Simulation summary

formula	symmetry	method	average partial charge on calcium by Bader partitioning [e]	average partial charge on gold by Bader partitioning [e]
CaAu₆	C2/c, No. 15	r²SCAN	1.50	-0.25